Computed values

Within r²SCAN + transition-state theory with a kT/h prefactor, a C dangling bond (backed by three C) near the interface of SiO2 on diamond(111) (0.7 Å into the diamond from interface 1, total charge 0, reaction: C• + H2O → C-OH + H) (remark: one path at one site in one model; an end point may not be fully relaxed; not checked against measurements) is found to have a common logarithm of the forward rate coefficient in s⁻¹, with zero-point correction, at 125 °C of -24.8, a common logarithm of the forward rate coefficient in s⁻¹, with zero-point correction, at 400 °C of -9.2, a log10 of the backward rate constant in s⁻¹, including ZPE correction, at 125 °C of 4.6 and a log10 of the backward rate constant in s⁻¹, including ZPE correction, at 400 °C of 8.2. a dangling bond on an N atom bonded to two Si and one Ga, near Si3N4/polar-Al0.25Ga0.75N interfaces (1.4 Å into the amorphous Si3N4 from interface 1, the metal face, (0001), of Al0.25Ga0.75N against Si3N4, total charge 0, reaction: N-H + H′2 → N-H′ + HH′) was studied in HISS + transition-state theory with a kT/h prefactor (remark: one path at one site in one model; not checked against measurements), where its common logarithm of the forward rate coefficient in s⁻¹, with zero-point correction, at 125 °C equals -10.6, its common logarithm of the forward rate coefficient in s⁻¹, with zero-point correction, at 400 °C equals -0.7, its log10 of the backward rate constant in s⁻¹, including ZPE correction, at 125 °C equals -10.6 and its log10 of the backward rate constant in s⁻¹, including ZPE correction, at 400 °C equals -0.8. Within RPBE + transition-state theory with a kT/h prefactor, a Ge dangling bond (backed by three O) near the interface of GeO2 on Ge(001) (3.7 Å into the amorphous GeO2 from interface 2, total charge 0, reaction: Ge-H + HCl → Ge-Cl + H2) (remark: one path at one site in one model; an end point may not be fully relaxed; the reactants have a lower arrangement; not checked against measurements) is found to have a common logarithm of the forward rate coefficient in s⁻¹, with zero-point correction, at 125 °C of -16.7 and a common logarithm of the forward rate coefficient in s⁻¹, with zero-point correction, at 400 °C of -4.4. an O vacancy near the interface of amorphous HfO2 on monolayer MoS2 (2.1 Å into the amorphous HfO2 from interface 1, total charge +2, reaction: H in the O vacancy + H on a nearby anion → the vacancy + H2) was studied in HISS + transition-state theory with a kT/h prefactor (remark: one path at one site in one model; not checked against measurements), where its common logarithm of the forward rate coefficient in s⁻¹, with zero-point correction, at 125 °C equals 5.0, its common logarithm of the forward rate coefficient in s⁻¹, with zero-point correction, at 400 °C equals 8.5, its log10 of the backward rate constant in s⁻¹, including ZPE correction, at 125 °C equals 9.8 and its log10 of the backward rate constant in s⁻¹, including ZPE correction, at 400 °C equals 11.3. Within r²SCAN+rVV10 + transition-state theory with a kT/h prefactor, an O vacancy near the interface of a-Al2O3 on ML WSe2 (2.1 Å into the amorphous Al2O3 from interface 1, total charge +1, reaction: H in the O vacancy → the vacancy + H on a nearby anion) (remark: one path at one site in one model; may include a change elsewhere in the stack; an end point may not be fully relaxed; the path dips below its start; the reactants have a lower arrangement; not checked against measurements) is found to have a common logarithm of the forward rate coefficient in s⁻¹, with zero-point correction, at 125 °C of -16.9 and a common logarithm of the forward rate coefficient in s⁻¹, with zero-point correction, at 400 °C of -4.5. Within HSE06 + transition-state theory with a kT/h prefactor, an O vacancy near the SiO2/strained-Si0.5Ge0.5(001) interface, strain set by Si (5.7 Å into the amorphous SiO2 from interface 1, total charge 0, reaction: Si-Si + HF → Si-F + H-Si) (remark: one path at one site in one model; the reactants have a lower arrangement; not checked against measurements) is found to have a common logarithm of the forward rate coefficient in s⁻¹, with zero-point correction, at 125 °C of -1.7 and a common logarithm of the forward rate coefficient in s⁻¹, with zero-point correction, at 400 °C of 4.5. Within r²SCAN+rVV10 + transition-state theory with a kT/h prefactor, an O vacancy near the nitrided SiO2/4H-SiC interface (polar faces) (5.6 Å into the amorphous SiO2 from interface 1, the Si face, (0001), of 4H-SiC against nitrided SiO2, total charge 0, reaction: Si-Si + H2O → Si-OH + H-Si) (remark: one path at one site in one model; may include a change elsewhere in the stack; not checked against measurements) is found to have a common logarithm of the forward rate coefficient in s⁻¹, with zero-point correction, at 125 °C of -0.5, a common logarithm of the forward rate coefficient in s⁻¹, with zero-point correction, at 400 °C of 5.2, a log10 of the backward rate constant in s⁻¹, including ZPE correction, at 125 °C of -30.6 and a log10 of the backward rate constant in s⁻¹, including ZPE correction, at 400 °C of -12.6. Within HSE06 + transition-state theory with a kT/h prefactor, O vacancy close to the GaN(0001)/HfO2 interface (4.8 Å into the amorphous HfO2 from interface 1, the Ga face, (0001), of GaN against HfO2, total charge +1, reaction: H in the O vacancy → the vacancy + H on a nearby anion) (remark: one path at one site in one model; a higher saddle may be missing; not checked against measurements) is found to have a common logarithm of the forward rate coefficient in s⁻¹, with zero-point correction, at 125 °C of -20.3, a common logarithm of the forward rate coefficient in s⁻¹, with zero-point correction, at 400 °C of -6.5, a log10 of the backward rate constant in s⁻¹, including ZPE correction, at 125 °C of 6.7 and a log10 of the backward rate constant in s⁻¹, including ZPE correction, at 400 °C of 9.5. a regular Hf-O bond near the interface of HfSiO4 on Si(001) (1.4 Å into the amorphous HfSiO4 from interface 1, the upper (001) face of Si against HfSiO4, total charge 0, reaction: Hf-O + H2O → Hf-OH + H-O) was studied in RPBE + transition-state theory with a kT/h prefactor (remark: one path at one site in one model; the bonds that change differ from those named; not checked against measurements), where its common logarithm of the forward rate coefficient in s⁻¹, with zero-point correction, at 125 °C equals -7.9, its common logarithm of the forward rate coefficient in s⁻¹, with zero-point correction, at 400 °C equals 0.8, its log10 of the backward rate constant in s⁻¹, including ZPE correction, at 125 °C equals 5.9 and its log10 of the backward rate constant in s⁻¹, including ZPE correction, at 400 °C equals 9.0. a Ga dangling bond (backed by three As) near the interface of Al2O3 on In0.5Ga0.5As(110) (0.8 Å into the In0.5Ga0.5As from interface 2, the lower (110) face of In0.5Ga0.5As against Al2O3, total charge 0, reaction: Ga-H → H in one of that atom's back bonds) was studied in HSE06 + transition-state theory with a kT/h prefactor (remark: one path at one site in one model; the bonds that change differ from those named; not checked against measurements), where its common logarithm of the forward rate coefficient in s⁻¹, with zero-point correction, at 125 °C equals -5.9, its common logarithm of the forward rate coefficient in s⁻¹, with zero-point correction, at 400 °C equals 2.0, its log10 of the backward rate constant in s⁻¹, including ZPE correction, at 125 °C equals 7.5 and its log10 of the backward rate constant in s⁻¹, including ZPE correction, at 400 °C equals 9.9. an O vacancy near the interface of SiO2 on the polar faces of GaN (1.2 Å into the amorphous SiO2 from interface 1, the Ga face, (0001), of GaN against SiO2, total charge +2, reaction: H in the O vacancy + H on a nearby anion → the vacancy + H2) was studied in HSE06 + transition-state theory with a kT/h prefactor (remark: one path at one site in one model; not checked against measurements), where its common logarithm of the forward rate coefficient in s⁻¹, with zero-point correction, at 125 °C equals 6.2, its common logarithm of the forward rate coefficient in s⁻¹, with zero-point correction, at 400 °C equals 9.1, its log10 of the backward rate constant in s⁻¹, including ZPE correction, at 125 °C equals 3.1 and its log10 of the backward rate constant in s⁻¹, including ZPE correction, at 400 °C equals 7.3. an O vacancy near the interface of Al2O3 on In-terminated InP(001) (0.1 Å into the amorphous Al2O3 from interface 1, the upper cation-terminated (001) face of InP against Al2O3, total charge 0, reaction: the O vacancy + H2 → 2 H on its cations) was studied in r²SCAN + transition-state theory with a kT/h prefactor (remark: one path at one site in one model; not checked against measurements), where its common logarithm of the forward rate coefficient in s⁻¹, with zero-point correction, at 125 °C equals 2.8 and its common logarithm of the forward rate coefficient in s⁻¹, with zero-point correction, at 400 °C equals 7.1. Within r²SCAN + transition-state theory with a kT/h prefactor, near-interface Si dangling bond (back bonds: 2 Si, 1 O) in SiO2 on Si(001) (1.2 Å into the Si from interface 1, total charge 0, reaction: Si-H → bare Si + H on a nearby anion) (remark: one path at one site in one model; the same calculation in HSE06 missed its lab check) is found to have a common logarithm of the forward rate coefficient in s⁻¹, with zero-point correction, at 125 °C of -23.8 and a common logarithm of the forward rate coefficient in s⁻¹, with zero-point correction, at 400 °C of -8.5. a missing oxygen atom near the interface of o-HfO2(100) on a-SiO2 (5.0 Å into the amorphous SiO2 from interface 1, total charge 0, reaction: Si-Si + H2O → Si-OH + H-Si) was studied in r²SCAN+rVV10 + transition-state theory with a kT/h prefactor (remark: one path at one site in one model; may include a change elsewhere in the stack; the start differs between HSE06 and r2SCAN; not checked against measurements), where its common logarithm of the forward rate coefficient in s⁻¹, with zero-point correction, at 125 °C equals -1.9 and its common logarithm of the forward rate coefficient in s⁻¹, with zero-point correction, at 400 °C equals 4.4. a Ga dangling bond back-bonded to three N atoms near the interface of SiO2 on the polar faces of Al0.25Ga0.75N (0.6 Å into the Al0.25Ga0.75N from interface 1, the metal face, (0001), of Al0.25Ga0.75N against SiO2, total charge 0, reaction: Ga-F + H2O → Ga-OH + HF) was studied in RPBE + transition-state theory with a kT/h prefactor (remark: one path at one site in one model; not checked against measurements), where its common logarithm of the forward rate coefficient in s⁻¹, with zero-point correction, at 125 °C equals 2.8 and its common logarithm of the forward rate coefficient in s⁻¹, with zero-point correction, at 400 °C equals 7.1. Within HISS + transition-state theory with a kT/h prefactor, V_O near the interface of HfO2/SiO2 on Si0.75Ge0.25(001) pseudomorphically strained to Si (2.6 Å into the amorphous SiO2 from interface 1, the upper (001) face of Si0.75Ge0.25 against SiO2, total charge 0, reaction: among the atoms of Si-Si + HF, a step that breaks F-H and forms Hf-O, O-Hf, Si-H and Si-F) (remark: one path at one site in one model; a more direct path may be much lower; the reactants have a lower arrangement; not checked against measurements) is found to have a common logarithm of the forward rate coefficient in s⁻¹, with zero-point correction, at 125 °C of 3.9 and a common logarithm of the forward rate coefficient in s⁻¹, with zero-point correction, at 400 °C of 7.8. Within HSE06+D3(BJ) + transition-state theory with a kT/h prefactor, a onefold-coordinated O atom bonded to a single Hf near the interface of amorphous HfO2 on monolayer WSe2 (1.2 Å into the amorphous HfO2 from interface 1, total charge 0, reaction: O-H → bare O + H on a nearby anion) (remark: one path at one site in one model; not checked against measurements) is found to have a common logarithm of the forward rate coefficient in s⁻¹, with zero-point correction, at 125 °C of -8.6 and a common logarithm of the forward rate coefficient in s⁻¹, with zero-point correction, at 400 °C of 0.4. a normal Al–O bond near the Al2O3/GaAs interface on the As-terminated (001) face (2.7 Å into the amorphous Al2O3 from interface 1, the upper As-terminated (001) face of GaAs against Al2O3, total charge 0, reaction: Al-O + H2 → Al-H + H-O) was studied in HISS + transition-state theory with a kT/h prefactor (remark: one path at one site in one model; the bonds that change differ from those named; not checked against measurements), where its common logarithm of the forward rate coefficient in s⁻¹, with zero-point correction, at 125 °C equals 0.4, its common logarithm of the forward rate coefficient in s⁻¹, with zero-point correction, at 400 °C equals 5.8, its log10 of the backward rate constant in s⁻¹, including ZPE correction, at 125 °C equals 2.5 and its log10 of the backward rate constant in s⁻¹, including ZPE correction, at 400 °C equals 7.0. Within r²SCAN + transition-state theory with a kT/h prefactor, near-interface Ge dangling bond (back bonds: 2 Ge, 1 O) in HfO2 on Ge(001) (0.4 Å into the Ge from interface 2, the lower (001) face of Ge against HfO2, total charge -1, reaction: Ge-H + H in a bond of the channel → bare Ge + H2) (remark: one path at one site in one model; the bonds that change differ from those named; may include a change elsewhere in the stack; an end point may not be fully relaxed; the path dips below its start; the reactants have a lower arrangement; not checked against measurements) is found to have a common logarithm of the forward rate coefficient in s⁻¹, with zero-point correction, at 125 °C of 7.0 and a common logarithm of the forward rate coefficient in s⁻¹, with zero-point correction, at 400 °C of 9.7. an O vacancy near the amorphous SiO2/β-Ga2O3(-201) interface (5.1 Å into the amorphous SiO2 from interface 1, total charge +1, reaction: Si-H-Si → Si-Si + H on a nearby anion) was studied in HISS + transition-state theory with a kT/h prefactor (remark: one path at one site in one model; not checked against measurements), where its common logarithm of the forward rate coefficient in s⁻¹, with zero-point correction, at 125 °C equals -19.9 and its common logarithm of the forward rate coefficient in s⁻¹, with zero-point correction, at 400 °C equals -6.2.